Simulation summary

PET-OMAD-S (machine-learned potential) run on NaMg2InSe4 (Ama2) finished: E_f = -1.0 eV atom⁻¹
HLE17 run on Sr2SeBr2 (R-3m) finished: hole eff. mass (directional harmonic avg.) = 1.343 m₀
r2SCAN+D3(BJ)-ATM run on CaCuO2 (Cmmm), (110) face, 13.5 Å thick film finished: work function Φ = 5.9 eV
PET-MAD-S 1.6+D3(BJ) (machine-learned potential) run on SrTiF6 (R-3m) finished: bulk modulus B = 69 GPa
optB86b-vdW+SOC run on NiGaSn2O6 (R3) finished: net magnetization = 0.1 μ_B/atom
PET-MAD-S 1.6 (machine-learned potential) run on Cd2Zn2Hg2S3Se3 (Cm) finished: vt (polycrystal) = 1.770 km s⁻¹, Debye temperature ΘD from the average sound velocity = 202.0 K
OFR2 run on FeIr3Zn2 (Cmmm) finished: electronic density of states near the Fermi level (within about 0.4 eV) = 0.588 states/eV per atom, spin polarisation near the Fermi level = 34.48 %, maximum atom-resolved spin moment = 3.043 μB
HSE12s run on NbAu2 (P6/mmm), Cd substituting for Au, 1 in 18 finished: electronic density of states near the Fermi level (within about 0.4 eV) = 0.306 states/eV per atom
r2SCAN+SOC run on Re4Al11 (P-1), Ge substituting for Al (site 2 of 6), 9.09% Ge finished: electronic density of states near the Fermi level (within about 0.4 eV) = 0.100 states/eV per atom
SOGGA run on Mg2AgPd3Al4 (P1) finished: volume = 16 Å³/atom
DFT-r2SCAN run on NiAl (P-3m1), Ga-for-Al substitution (Ga_Al) (next to 9 Al and 3 Ni), 1-in-27 replacement finished: electronic density of states near the Fermi level (within about 0.4 eV) = 0.704 states/eV per atom
SevenNet-0 (machine-learned potential) run on K2MnH6 (Fm-3m) finished: E_f = -0.2 eV atom⁻¹
DFT-r2SCAN run on K4As3PH4 (P1) finished: CBM effective mass = 0.45 m₀
DFT-HSE06 run on ZrRhAs (F-43m), neutral As-on-Rh antisite defect (As_Rh), 24-atom simulation cell, with respect to the elemental phases (remark: doubtful: it includes the strain energy of another functional's geometry) finished: formation energy E_f = 5.2 eV
DFT-HSE06 run on Cr8Rh (I4/mmm), (101) face, 8.1 Å thick film finished: work function Φ = 3.8 eV
DFT-HSE06 run on Sr2Ni3 (P-3m1), (10-10) face, 3.5 Å thick film finished: calculated band gap Eg = 0.0 eV